Simulation summary

Formula, Case, Theory, Remark, Result
Ga2O3 in the amorphous state, "O atom (bonded to 3 Ga at 1.80 to 1.94 Å), defect-free, quenched sample 7", HSE06 on r2SCAN geometries, "such values missed their lab check; a learned potential made the glass; the sign means little, as η is near 1", oxygen-17 quadrupolar coupling C_Q -5.25 MHz
reactant complex (RC) for the ligand-exchange reaction BBr3 + Al(C2H5)3 → BBr2CH2CH3 + Al(C2H5)2Br in the gas phase, singlet, ωB97X-D3(BJ), -, distance between the Al and Br atoms that become bonded in the reaction 4.51 Å; Al-Br MBO (bond formed on reaction) 0.02
adsorbed Co(PF3) on Co/Si-terminated CoSi2(110), -, RPBE//rev-vdW-DF2, the same calculation in rev-vdW-DF2 missed its lab check, "formation energy relative to Co(s), HF(g), PH3(g) and H2(g) -2.95 eV"
HF-modified (5.5 nm⁻²) reconstructed a-SiO2 surface with free OH, "recoil ejection of SiF2(OH) from the surface, kick along the outward normal to the group SiF2(OH) as a whole, which has 1 Si-O bond to the surface and whose Si lies 1.40 Å below the highest atom, 1.45 nm² cell at 0 K, one trajectory after a recoil of 14.24 eV", r2SCAN molecular dynamics, a learned potential made the glass, attractive force drawing SiF2(OH) back to the surface after 127.3 fs 0.19 eV/Å; attractive force drawing SiF2(OH) back to the surface after 164.8 fs 0.03 eV/Å; attractive force drawing SiF2(OH) back to the surface after 204.96 fs 0.09 eV/Å
a-Ga-Zn-O (cation ratio Ga:Zn = 1:5), "O atom (bonded to 1 Ga and 3 Zn; 2.75 Å from the defect) at an O vacancy holding one H (charge +1; as H on metal; the missing O was bonded to 2 Ga and 1 Zn; nearest metals Ga at 1.7 Å, Zn at 2.0 Å, Ga at 2.9 Å, Zn at 3.1 Å and Ga at 3.4 Å)", LAK on r2SCAN geometries, "such values missed their lab check; a learned potential made the glass; the sign means little, as η is near 1", oxygen-17 quadrupolar coupling C_Q -2.02 MHz
non-crystalline Al2O3 layer over a non-crystalline SiO2 underlayer, O atom (bonded to 3 Al at 1.77 to 1.86 Å; 2.4 Å from the defect's centre; 2.9 Å into the amorphous Al2O3 from the interface) at an O vacancy (charge -2; 5.2 Å into the amorphous Al2O3 from the interface) in a stack, r2SCAN ΔSCF on HSE06 geometries, atoms' shifts narrowly missed their lab check; one small model of the interface, oxygen 1s binding energy minus its average over the interior of the amorphous Al2O3 lacking the defect -0.24 eV
zincblende GaAs, "vacancy–S complex (v_As–S_As), net spin 0 μB at charge 0 and 1 μB at charge -1", DFT (r2SCAN), the same atoms are lower as another defect; it has rearranged away from the named sites; this method missed its lab check, (0/-) CTL above the VBM 0.46 eV; (0/-) CTL below the CBM 0.50 eV
[Pb(C3H4N2)2(H2O)2]²⁺(aq), "distorted seesaw, singlet, ligand bound by 2 ring N, protonated at ring N ×2; ligand, in any protonation state: imidazole", ωB97M-V/SMD//B3LYP-D4 with no outer waters, -, IAO charge on Pb 1.26 e; mean intrinsic atomic orbital charge per imidazole ligand 0.26 e; average intrinsic atomic orbital (IAO) charge per coordinated water molecule 0.11 e; net atomic charge of the most positive H from IAO population analysis 0.426 e
bilayer of GaSe-type GaInS2 (S-Ga-In-S from the bottom) on PtSe2 in AbC AbbA stacking, "sites lettered from the bottom, anions in capitals, strained to a common lattice", r2SCAN+rVV10, not checked against measurements, "E_VBM − E_vac (top-side vacuum, k at 0.24 of Γ→K) -6.143 eV; wavefunction weight on layer 1 from the bottom at the valence band edge Ev 74 %; wavefunction weight on layer 2 from the bottom at the valence band edge Ev 26 %; E_CBM − E_vac(top) at 0.48 of the way from Γ to M -4.652 eV; layer-resolved CBM weight (layer 1, numbered bottom to top) 96 %; layer-resolved CBM weight (layer 2, numbered bottom to top) 4 %"
rhombohedral YOF, Bi replacing Y (Bi_Y), DD-RSH-CAM, a further charge may be stable; the carriers may be the host's own; a charge may not be stable, most positive thermodynamically stable charge state 2 e
a-In–Ga–Zn–O with cation ratio In:Ga:Zn = 3:1:1, "O atom (bonded to 2 In and 1 Ga at 1.89 to 2.20 Å), defect-free, quenched sample 6", HSE06 on r2SCAN geometries, such values missed their lab check; a learned potential made the glass, oxygen-17 quadrupolar coupling C_Q 6.60 MHz
CH3 adsorbed on Al-terminated Al3Ta(110) precovered with 17.9 Ta per nm², 1.4 nm² cell, r2SCAN+rVV10//rev-vdW-DF2, the same calculation in rev-vdW-DF2 missed its lab check on clean surfaces, "adsorption energy, with more negative values meaning stronger binding -3.21 eV; change in E_ads with respect to the pristine surface (positive = less strongly bound) -1.27 eV"
SiI3CH3(ads) → SiI2CH3(ads) + I(ads) on Si-terminated Mo5Si3(110), -, RPBE//rev-vdW-DF2, DFT didn't follow the whole path, transition-state energy referenced to the vapour-phase reactant 0.62 eV
"hydroxylated hexagonal La2O3(0001), with 10.0 OH per nm²", "C atom (in C6H6N; bonded to N and 2 C) of the adsorbed product of the step OH* + aniline → NHPh* + H2O, coverage 0.83 per nm²", r2SCAN ΔSCF on r2SCAN+rVV10 geometries, "not checked against measurements; one of several forms of this termination; the surface is metastable, as it has a lower form; the product may have lower forms; a little less sure, as it converged slowly", C 1s core-level shift relative to C bonded to N and 2 C in gas-phase aniline -2.03 eV; final-state (screening) part of the C 1s shift (relative to C bonded to N and 2 C in gaseous aniline) -1.24 eV
non-crystalline Al2O3 layer over a non-crystalline In3GaZn2O8 underlayer, "O atom (bonded to 1 H at 0.96 Å, 1 Al at 1.91 Å and 1 In at 2.11 Å; bonded to the added H; 0.6 Å into the amorphous In3GaZn2O8 from the interface) at an In vacancy with added 2 H (charge -1; 2.0 Å into the amorphous In3GaZn2O8 from the interface) in a stack", PBEsol ΔSCF on HSE06 geometries, atoms' shifts narrowly missed their lab check; one small model of the interface, XPS binding-energy shift of O 1s from the same atom's defect-free value 1.36 eV; contribution of initial-state effects to the oxygen 1s XPS shift compared with the same atom without the defect 0.43 eV; final-state component of the O 1s CLS vs. the same atom in the defect-free cell 0.93 eV
3C-SiC, "P–B complex (P_Si–B_C), 3C polytype, charge +1, spin 1/2, about Cs symmetry, nucleus: Si with 3 C at 1.89 Å and 1 B at 1.95 Å, 1.95 Å from the atom with the most spin", hybrid DFT (HSE06), probably depends on the cell's size; the isotropic part lacks core polarization, smallest-magnitude principal value of the ²⁹Si hyperfine tensor 19.4 MHz; ²⁹Si principal hyperfine coupling constant (intermediate in magnitude) 19.4 MHz; largest-magnitude principal value of the ²⁹Si hyperfine tensor 21.0 MHz